DFT results

Within PBEsol, monoclinic Zn2PbSeTe2 (Cm) is found to have a low-frequency dielectric constant of 13. Within r2SCAN, monoclinic Zn2HgBeMg2Te6 (C2) is found to have a low-frequency dielectric constant of 11. rhombohedral Mg5SSeTe3 (R3m) (-0.8% uniaxial deformation along [0001]) was studied in r2SCAN, where its low-frequency dielectric constant equals 7. monoclinic Cd2BaRb2O4 (C2/m) was studied in PBEsol, where its low-frequency dielectric constant equals 12. cubic RuYNaH6 (F-43m) (ε_biax = -2.4% in the (111) plane) was studied in PBEsol, where its low-frequency dielectric constant equals 12. monoclinic Mg3HgTe3Se (Pm) was studied in r2SCAN (remark: doubtful), where its low-frequency dielectric constant equals 10. Within PBEsol, monoclinic Al2ScYN4 (C2/m) (ε_biax = +1.2% in the (010) plane) is found to have a low-frequency dielectric constant of 39. Within r2SCAN+D3(BJ), hexagonal SrO (P63/mmc) (input structure in space group P63/mmc) is found to have a low-frequency dielectric constant of 9. Experimentally, SrO (Fm-3m) has a static permittivity of 13.3 (273 K, at 2 MHz). Within r2SCAN, tetragonal TaScO4 (I41md) (at the lattice parameters of IrTaO4) is found to have a low-frequency dielectric constant of 32. tetragonal MoNaLiO4 (I-4) was studied in r2SCAN+D3(BJ), where its low-frequency dielectric constant equals 5. Within PBEsol, triclinic Sn2Pb2CaSr3O12 (P1) is found to have a low-frequency dielectric constant of 21. Within r2SCAN, Nb2MoO8 (P1) (+0.8% biaxial strain in the (001) plane) is found to have a low-frequency dielectric constant of 21.